Compound & Symmetry & Theory & Atomic volume [A^3/atom] \\
\hline
YV5Co3 & Pmma & DFT (r2SCAN) & 14.3 \\
Cr5Ge & P-3m1 & DFT (r2SCAN) & 13.7 \\
InGaSb4 & Cm & r2SCAN+rVV10 & 31.1 \\
La2Zn3P4 & P63/mmc & r2SCAN+rVV10 & 22.4 \\
BaZn3O4 & P21 & DFT (r2SCAN) & 14.1 \\
Ti2SeS2 & I4/mmm & r2SCAN+rVV10 & 18.6 \\
HfMnZn2 & R3m & DFT (r2SCAN) & 15.8 \\
Mg4MnV3(PO4)4(OH)F3 & P1 & r2SCAN+U & 12.2 \\
InIr2O6 & P21/m & DFT (r2SCAN) & 11.5 \\
CoRh3O6 & I41/amd & r2SCAN+U & 11.7 \\
Ag2AlBO4 & P-1 & DFT (r2SCAN) & 11.5 \\
CaAlSbO4 & Pnma & DFT (r2SCAN) & 13.8 \\